PBEsol ΔSCF on r²SCAN geometries gives the Y(Al)-V(O) associate in sapphire (Al2O3) (charge +2, atom: O with 3 Al at 1.78 to 1.94 Å and 1 Y at 2.18 Å, 1.8 Å from the defect) (remark: such values missed their lab check) a change in oxygen 1s binding energy from its perfect-crystal value of 0.78 eV.

ωB97M-V/C-PCM//B3LYP-D4 gives hydrolysis of the Si–Ge bond in the SiGe cluster model Si(GeH3)(SiH3)(OH)-GeH3 by H2O in aqueous solution (direct pathway with no adduct intermediate, in pure water, 3 extra water molecules treated explicitly) (remark: this method missed its lab check; ωB97M-V's barriers for Ge and SiGe are far above those from measured etch rates) an activation free energy at 25 °C (largest rise from the reactants or any earlier minimum) of 96.9 kJ/mol and a log10(k_Eyring/s⁻¹) per bond at 25 °C in pure water of -4.2.

r²SCAN+rVV10 gives Ca-alloyed SrTiO3 perovskite with 4 Ca on the Sr sublattice per 8 formula units (single SQS, (111) film under -2% biaxial strain, space group P1) (remark: not checked against measurements; the perovskite cell's tilts and polarity may come from its cation order) a strain-induced energy change ΔE from the zero-stress state of 49.9 meV per formula unit.

r²SCAN+rVV10 gives β-Si3N4(10-10) with 4.5 NH2 and 4.5 NH per nm², after replacing 1.5 NH2 per nm² by Cl (1.32 nm² supercell) (remark: from a provisional projection) a ⟨ICOHP⟩ of Cl–Si bonds, added Cl bound to 1 Si of -7.07 eV and a mean ICOBI per Cl–Si bond, added Cl with 1 Si neighbours of 0.80.

TASK on r²SCAN geometries predicts that SrTiO3 in the cubic Pm-3m structure with 4.17% of the O atoms replaced by H (2.1×10²¹ cm⁻³) (neutral dopants arranged periodically, fixed undoped r2SCAN cell, without spin-orbit interaction) (remark: the same calculation in HSE06 missed its lab check) has a calculated Δ(E_C − E_V) on doping for the host-like band edges of 0.284 eV.

ωB97M-V/SMD//B3LYP-D4 gives the cleavage of the Ta–O bond by aqueous HF2⁻ in the TaO(OH)2-OTaO(OH)2 cluster model of Ta2O5 (2 additional explicit water molecules, 1 M etchant, pathway in which the metal first binds the incoming group) (remark: this method missed its lab check; includes the metal's uptake of water; the metal may hold too few waters; forms with a further bridge, which can be much lower, were left out) a reactant complex (RC) electronic energy relative to infinitely separated reactants of -101.2 kJ/mol, an electronic energy of TS1 (Ta–F bond formation and H transfer) relative to the separated reactants of -109.9 kJ/mol, a ΔE_elec(separated reactants → IM1, bond unbroken, new metal-bound group other than H2O) of -162.7 kJ/mol, an electronic energy at the second saddle point (forming Ta···F bond) with the separated reactants taken as zero of -159.5 kJ/mol, an electronic energy of IM2 (uncleaved, with a new non-water group attached to the metal) relative to the sum of the isolated reactant energies of -232.0 kJ/mol and an electronic energy of TS3 (Ta-O bond cleavage) relative to the separated reactants of -164.0 kJ/mol.

r²SCAN-D4/SMD//B3LYP-D4 predicts that B–O scission by aqueous F⁻ in borosilicate glass modeled as the B(OH)2–OSi(OH)3 cluster (6 additional explicit water molecules, 1 M etchant, associative mechanism) (remark: this method missed its lab check) has an activation free energy at 25 °C (largest rise from the reactants or any earlier minimum) of 50.6 kJ/mol and a log10 of the Eyring rate constant per bond (s⁻¹) at 25 °C and 1 M etchant of 3.9.

rev-vdW-DF2 predicts that the reaction Mo(N(CH3)2)4* → Mo(N(CH3)2)3* + N(CH3)2* on Mo(321) precovered with 5.4 Al per nm² (1.67 nm² cell) has a molybdenum-nitrogen distance in the activated complex (bond being broken) of 3.10 Å, an abs(ν_imag) at the TS, rigid slab of 30 cm-1, a net atomic Bader charges summed over the adsorbate in the transition state of -1.57 e and a ΔE_ZPE‡ for the forward reaction of 0.00 eV.

r²SCAN-D4//rev-vdW-DF2 gives solid C3H9BF3P (SMILES C[P+](C)(C)[B-](F)(F)F) (molecular crystal, space group P21/m, 2 formula units per primitive cell) (remark: the same calculation in rev-vdW-DF2 missed its lab check on differences between like compounds; melting and decomposition are ignored) a log₁₀[p_vap(25 °C)/Pa] of -0.7, a log₁₀[p_vap(50 °C)/Pa] of 0.6, a log₁₀[p_vap(100 °C)/Pa] of 2.6, a log₁₀[p_vap(150 °C)/Pa] of 4.1 and a T_sub at a vapor pressure of 1 Torr of 360 K.

HSE06 ΔSCF on r²SCAN+rVV10 geometries predicts that an Al atom (in C2H6Al; bonded to 2 C, and to 2 P of the surface) of the adsorbed product of the step AlMe3 → AlMe2* + Me* on InP(110) (clean surface) (0.68 nm⁻² coverage) (remark: not checked against measurements; the product may have lower forms) has an E_B(Al 2p3/2) − E_B(Al 2p3/2, Al bonded to 3 C in gaseous AlMe3) of -1.38 eV.

DFT-r2SCAN predicts that the Nb(Hf)-Si(Hf) associate in baddeleyite-type HfO2 (M_tot = 1 μ_B at q = 0, M_tot = 2 μ_B at q = -1, metastable state at q = -1) (remark: such energies were too low in their lab check) has a vertical electron photoionization energy of the defect in charge state -1 of 1.16 eV.

transition-state theory on r²SCAN+rVV10 with PBEsol's prefactor predicts that a lone In ad-atom on Rh(110) (remark: this method missed its lab check on barriers; the slab's magnetism may be an artefact; the prefactor is assumed, and may be tenfold off) has an atomic exchange rate per path, adatom with surface atom, at 25 °C of 1.3 s⁻¹, an atomic exchange rate per path, adatom with surface atom, at 100 °C of 350 s⁻¹, an atomic exchange rate per path, adatom with surface atom, at 250 °C of 210000 s⁻¹ and an atomic exchange rate per path, adatom with surface atom, at 400 °C of 7.3e+06 s⁻¹.

DFT-PBEsol predicts that the band of the Si-O stretch of OH bonded to Si (mixed with the motion of the slab's own bonds; the lower in wavenumber of 2 such; one mode per cell) at the reacting site before the step O-HfI3* + H2O → O-HfI2(OH)* + HI (earlier: HfI4 binds at O-H and loses I as HI) on α-cristobalite SiO2(101) with 4.9 single silanols per nm² (1.6 nm² cell) (remark: not checked against measurements; rough, from few k-points) has an infrared band strength per cell, summed over the two in-plane axes of 6.9 km/mol.

LC-ωPBE-D3(BJ)/SMD//B3LYP-D4 predicts that the aqueous cleavage of the Al-O bond of Al(OH)2(H2O)-OSi(OH)3 (a cluster model of a silicate of Al) by two HF (3 extra explicit H2O, [preassociated etchant] = 1 M, via initial coordination of the entering group to the metal) (remark: this method missed its lab check; includes the metal's uptake of water; the metal may hold too few waters; forms with a further bridge, which can be much lower, were left out) has a Gibbs free energy change from the separated reactants to the product complex at 25 °C of -74.7 kJ/mol.

DFT-HSE06 predicts that the O(Se)-V(W) associate in 2H-WSe2 (P6_3/mmc) (2H phase, experimental lattice parameters, -1 charge state, Cs symmetry) (remark: the ground state's spin is unsure) has a mean O–W distance (defect O to 2 W neighbours) of 1.942 Å.

RPBE//r²SCAN+rVV10 predicts that the reaction Cu* + 2 Cl* + 2 PEt3(g) → Cu vacancy + CuCl2(PEt3)2(g) at a top Cu atom (originally bonded to 4 Cl) on CuCl2(001) surface (1.67 nm² supercell) (remark: not checked against measurements; a lower magnetic state may exist; its electronic state is in doubt) has a total reaction energy per atom removed of -0.55 eV.